DFT results

CsNdS2 (P63/mmc) by r2SCAN+rVV10 -> bulk elastic modulus 44 GPa
ZrIBr (R3m), temperature: 300 by Boltzmann equation in r2SCAN+rVV10 -> BTE-calculated mean phonon thermal conductivity κph at room temperature using the r²SCAN functional 10.72 W/m·K, lowest directional κL at room temperature (r2SCAN, phonon BTE) 1.20 W/m·K, ratio of maximum to minimum directional lattice thermal conductivity at room temperature from the Boltzmann transport equation with the r2SCAN functional 12.96, average relative linewidth ⟨Γ/ω⟩ at room temperature from the r2SCAN phonon Boltzmann equation 0.64 %, r2SCAN BTE coherent share of κ_lat at room temperature 0.17 %